DFT results

Crystal  Space group  Case  Method  Remark  Result
Ag  Fm-3m, no. 225  freestanding 3.08 nm (111) film, 13 monolayers  r²SCAN  this method missed its lab check on elements' work functions  work function 4.37 eV
initially bare Cu(100), after adsorbing 1.0 O per nm²  -  1.01 nm² cell  r²SCAN+rVV10  this method missed its lab check on level shifts  work function 4.70 eV; change in work function from the unmodified surface 0.10 eV
PtSi  Pnma, no. 62  freestanding 0.84 nm (100) film, 12-atomic-layer slab, Si-terminated on both sides, unrelaxed spacing of 0.96 Å to the subsurface Pt layer  r²SCAN  this method missed its lab check on elements' work functions  work function 5.00 eV
coherently strained Ni film on bare MgO(100)  -  3 ML coverage  r²SCAN+rVV10  -  work function 4.44 eV; shortest distance from the first layer to substrate O 2.01 Å; Bader charge per atom of the first layer 0.03 e; magnitude of the top layer's Hirshfeld spin moment per atom 0.74 μB; top layer's d-band centre relative to the Fermi level -1.36 eV